At the r2SCAN level, B2 rhodium aluminide shows a ratio of the DOS at E<sub>F</sub> to the average DOS on the emptier side of 1.22 and a mean DOS on the emptier side of the Fermi level of 0.18 per eV per atom.
At the r2SCAN level, LaPdSb (P63mc) shows a ratio of the DOS at E<sub>F</sub> to the average DOS on the emptier side of 0.35 and a mean DOS on the emptier side of the Fermi level of 0.40 per eV per atom.
According to r2SCAN, cubic Ti<sub>2</sub>ReRh (Pm-3m, No. 221) has a ratio of the DOS at E<sub>F</sub> to the average DOS on the emptier side of 0.31 and a mean DOS on the emptier side of the Fermi level of 0.67 per eV per atom.
According to r2SCAN, trigonal HgPd<sub>2</sub>Te<sub>3</sub> (P-3m1, No. 164) has a ratio of the DOS at E<sub>F</sub> to the average DOS on the emptier side of 0.56 and a mean DOS on the emptier side of the Fermi level of 0.42 per eV per atom.
According to r2SCAN, trigonal LaRhTe (P3m1, No. 156) has a ratio of the DOS at E<sub>F</sub> to the average DOS on the emptier side of 0.17 and a mean DOS on the emptier side of the Fermi level of 0.47 per eV per atom.
At the r2SCAN level, trigonal LiSc<sub>2</sub>SbTe<sub>2</sub> (P-3m1, No. 164) shows a ratio of the DOS at E<sub>F</sub> to the average DOS on the emptier side of 0.31 and a mean DOS on the emptier side of the Fermi level of 0.18 per eV per atom.
At the r2SCAN level, orthorhombic LaRhGe (Pnma, No. 62) shows a ratio of the DOS at E<sub>F</sub> to the average DOS on the emptier side of 0.61 and a mean DOS on the emptier side of the Fermi level of 0.50 per eV per atom.